First-principles data

Formula, Case, Method, Remark, Harmonic wavenumber [cm-1]
α-cristobalite SiO2(101) slab bearing 4.9 single silanols (≡Si-OH) per square nanometer of surface, "loss peak (mostly the antisymmetric deformation of CH3 bonded to Si) in the infrared difference spectrum (after less before, reacting groups only, field normal to the surface, 20 cm-1 line width) of the step O-SiMe3* + AlCl3 → O-AlCl2* + SiMe3Cl (earlier: SiMe3(NMe2) binds at O-H and loses NMe2 as HNMe2), 1.6 nm² supercell", r2SCAN+rVV10, such values missed their lab check in r2SCAN+rVV10; the product may have lower forms, 1464